orthorhombic Sc₂CuAuGa₂ [Pmc2₁]
functional: AM05
remark: doubtful: it includes the strain energy of another functional's geometry
enthalpy of mixing ΔH_mix from the Pnma end members ScCuGa and ScAuGa: 2.28 meV atom⁻¹